## Sc2GaAl (Fm-3m)
GGA-PBEsol results
bulk modulus: 82 GPa

## La2ZnSn (Pmm2)
HSE results
bulk modulus: 48 GPa

## Rb2In2As2O (C2/m)
GGA-PBEsol results
bulk modulus: 28 GPa

## ScInTeS5 (P1)
GGA-PBEsol results
bulk modulus: 16 GPa